Calculated properties

[HSE06 hybrid DFT] Bi2SnS5 [Pbam, No. 55]: calculated bandgap energy = 0.72 eV
[HSE06 hybrid DFT] BaHgBr2 [Fm-3m, No. 225]: calculated bandgap energy = 3.21 eV
[HSE06 hybrid DFT] Cs3TiS4 [Pmm2]: calculated smallest valence-to-conduction band separation at the same k-point = 2.06 eV
[optB86b-vdW] BiTe2S [Cmcm, No. 63]: mean atomic volume = 28.1 Å³ per atom